Computed values

| Crystal | System | Functional | Remark | Result |
|---|---|---|---|---|
| bare (111) face of copper | H2 adsorbed on a full inhibitor layer of iodoethane (bound by EtI → C2H5* + I*; 2.7 per nm²), 1.48 nm² of surface per supercell | transition-state theory on rev-vdW-DF2//r²SCAN+rVV10 | r2SCAN+rVV10 missed its lab check on layers' densities and losses | log10(k_des/s⁻¹) for molecular desorption at 150 °C 12.3; log10(k_des/s⁻¹) for molecular desorption at 250 °C 12.2; log10(k_des/s⁻¹) for molecular desorption at 350 °C 12.1; log10(k_des/s⁻¹) for molecular desorption at 450 °C 12.1 |
| amorphous SiO2 film surface with an areal OH density of 4.1/nm² | tricarbonyl(trimethylenemethane)ruthenium adsorbed on a full inhibitor layer of HCOOH (bound by HCOOH + OH* → CHO2* + H2O; 4.1 per nm²), 1.45 nm² of surface per supercell | transition-state theory on optB88-vdW//r²SCAN+rVV10 | not checked against measurements; one patch of a glass that a learned potential made; the slab has a lower form; with estimated vibrations | log10(k_des/s⁻¹) for molecular desorption at 150 °C 10.6; log10(k_des/s⁻¹) for molecular desorption at 250 °C 12.0; log10(k_des/s⁻¹) for molecular desorption at 350 °C 12.9 |
| hydroxylated m-ZrO2(-111) surface (4.5 bridging OH/nm²) | tricarbonyl(trimethylenemethane)ruthenium adsorbed on a full inhibitor layer of trimethoxy(propyl)silane (bound by Si(nPr)(OMe)3 + H* → SiC5H13O2* + CH4O; 2.3 per nm²), 1.33 nm² of surface per supercell | transition-state theory on ωB97M-V//r²SCAN+rVV10 | not checked against measurements; with estimated vibrations | log10(k_des/s⁻¹) for molecular desorption at 150 °C 12.3 |
| bare (0001) face of ruthenium | (ethylcyclopentadienyl)(pyrrolyl)ruthenium adsorbed on a full inhibitor layer of acetic acid (bound by AcOH → C2H3O2* + ½ H2; 7.6 per nm²), 1.57 nm² of surface per supercell | transition-state theory on r²SCAN+rVV10 | not checked against measurements; with estimated vibrations | log10(k_des/s⁻¹) for molecular desorption at 150 °C 12.8 |